rev-vdW-DF2 gives Nb_6 cluster on monolayer MoSe2 (lowest-energy structure found, unreacted with the surface) (remark: the same calculation in r2SCAN+rVV10 missed its lab check; rests on an intact structure that is metastable against reacting with the surface) a binding energy relative to separate adsorbed clusters of 4 and 2 atoms (positive if bound) of 4.73 eV.